Calculated properties

- HfZrO₄(101) (P1̄) [baddeleyite (-101)] covered by PdTe₂(0001) (P3̄m1): r2SCAN+rVV10 shortest distance across 2.21 Å, interface dipole 0.06 eV
- C2/m CuAl(001) on Fm-3m CrN(100): r2SCAN+rVV10 shortest distance across 1.90 Å, interface dipole 0.24 eV
- C2/m Sr2Ru3O10(110) on Fdd2 Ba3P4(100): r2SCAN+rVV10 shortest distance across 1.52 Å
- GeO₂(110) (P4₂/mnm) covered by Zr(0001) (P6₃/mmc): r2SCAN+rVV10 shortest distance across 2.20 Å, interface dipole -1.12 eV
- GeTe(100) (Fm3̄m) covered by Hf₂S(0001) (P6₃/mmc): r2SCAN+rVV10 shortest distance across 2.74 Å, interface dipole 0.20 eV
- KDyS₂(0001) (R3̄m) covered by Ti₉Se₂(100) (Pbam): r2SCAN+rVV10 shortest distance across 2.47 Å, interface dipole 4.16 eV
- SrGd₂O₄(001) (Pnma) covered by ZrTe₃(001) (P2₁/m): r2SCAN+rVV10 shortest distance across 2.10 Å, interface dipole 1.31 eV
- TlInSe₂(211) (I4/mcm) covered by Zr₃Te(100) (I4̄): r2SCAN+rVV10 shortest distance across 2.51 Å, interface dipole -1.16 eV
- AlInAs₂(100) (P4̄m2) [zincblende (110)] covered by TiRu(110) (Pm3̄m): r2SCAN+rVV10 shortest distance across 2.44 Å, interface dipole 0.47 eV
- Lu₂O₃(110) (Ia3̄) covered by Rh(110) (Fm3̄m): r2SCAN+rVV10 shortest distance across 2.03 Å, interface dipole 2.14 eV
- Ba₂ZnBi₂(010) (Ibam) covered by LiTl(110) (Pm3̄m): r2SCAN+rVV10 shortest distance across 2.95 Å, interface dipole 0.75 eV
- CaZn₂As₂(0001) (P3̄m1) covered by Pa(110) (I4/mmm): r2SCAN+rVV10 shortest distance across 2.90 Å, interface dipole -0.23 eV
- K₂S(111) (Fm3̄m) covered by Ti₂O₃(0001) (R3̄c): r2SCAN+rVV10 shortest distance across 2.43 Å, interface dipole 3.10 eV
- HfO₂(100) (P4₂/nmc) covered by Hf₃Ge(100) (P4₂/n): r2SCAN+rVV10 shortest distance across 2.18 Å, interface dipole 1.47 eV
- Li₃NbO₄(110) (I4̄3m) covered by LaMg₃(110) (Fm3̄m): r2SCAN+rVV10 shortest distance across 2.02 Å, interface dipole 1.30 eV
- ZrS₂(0001) (P3̄m1) covered by HfRu(110) (Pm3̄m): r2SCAN+rVV10 shortest distance across 2.34 Å, interface dipole -0.88 eV